| Crystal | Symmetry | System | Functional | Remark | Result | expt. |
|---|---|---|---|---|---|---|
| pyrochlore yttrium zirconate | - | ε_biax = -1.6% in the (001) plane | r²SCAN+rVV10 | - | electron band mass 0.74 m₀ | - |
| HfPtS4 | - | 2D sheet, both in-plane lattice constants changed by +1.5% | rSCAN | - | EA 5.4 eV | - |
| Au3In3Sb2 | Pmm2, #25 | - | DFT (PBEsol) | - | N(E) within ~0.2 eV of EF 0.454 states/eV per atom | - |
| Ba2HfPbO6 | P4/mmm, #123 | ε_[001] = +1.2%, uniaxial | r2SCAN meta-GGA | - | strain averaged over the two transverse directions -0.254 % | - |
| Mg2Zn2STe3 | Pmm2, #25 | - | r2SCAN meta-GGA | - | cell volume per atom 28 Å3/atom | - |
| W2Mo2S7Se | P3m1, #156 | ε_biax = +1% in the (0001) plane | PBE+D3(BJ) | - | hole effective mass (harmonic mean over directions) 0.807 m₀; strain energy 2.871 meV per atom; mean in-plane stress σ∥ (positive = tensile) 2.744 GPa | - |
| ordered Ga0.5Al0.5N | P4/mmm, #123 | in the ScAlN2 lattice | DFT (PBEsol) | without LO-TO splitting | highest Γ-point phonon frequency 539 1/cm | - |
| naquite (iron monosilicide) | - | - | PET-OMat-S (machine-learned potential) | - | softest optical mode frequency at q = 0 (negative if unstable) 208.4 1/cm | - |
| MnCo | P4/mmm, #123 | ε_biax = -1% in the (110) plane | WC | doubtful: it includes the strain energy of another functional's geometry | strain energy 4.152 meV per atom | - |
| WSSe | - | sheet | HSE06@PBE | - | computed band-gap energy 2.2 eV | - |
| SrMn2As2 | P-3m1, #164 | ε_biax = -1.6% in the (0001) plane | BLYP | doubtful | N(E) within ~0.2 eV of EF 0.228 states/eV per atom | - |
| Ruddlesden-Popper distrontium titanate | I4/mmm, #139 | at 8 GPa | GLLB-SC | doubtful | electron band mass 0.74 m₀ | - |
| InScO3 | P63/mmc | on the lattice of InGaO3 | HSEsol | - | computed band-gap energy 4.5 eV | - |
| TiO2 | P42/nmc | - | DFT (PBEsol) | doubtful | hole effective mass (harmonic mean over directions) 1.139 m₀ | TiO2 (anatase, I41/amd): hole mass = 0.8 m_e |
| SrCaMoWO8 | I-4 | - | HSE06@PBE | - | computed band-gap energy 5.5 eV | - |
| ScNbH2 | Pmmm | - | DFT (PBE) | - | E_form -0.3 eV per atom | - |